First-principles data

PBEsol run on tetragonal Sc5Pt4Mg (P4/mmm, no. 123), on the lattice of Sc5Pt4Zn finished: density of states within about 0.2 eV of the Fermi level = 0.641 states/eV per atom
PBEsol run on tetragonal Mg2Pt5P2 (P4/mmm, no. 123) finished: density of states within about 0.2 eV of the Fermi level = 0.210 states/eV per atom, shear modulus (Hill average) = 57.41 GPa, Young's modulus (Hill average) = 155.8 GPa, elastic constant C11 = 255.7 GPa, elastic constant C12 = 110.6 GPa, elastic constant C13 = 159.3 GPa
r²SCAN run on cubic Pd7Pb (Fm-3m, no. 225), at 8 GPa finished: density of states within about 0.2 eV of the Fermi level = 1.113 states/eV per atom
r²SCAN run on trigonal MoSeTe (P3m1, no. 156), on the lattice of MnSeTe finished: density of states within about 0.2 eV of the Fermi level = 0.495 states/eV per atom, mean Fermi velocity = 1.819 10⁵ m/s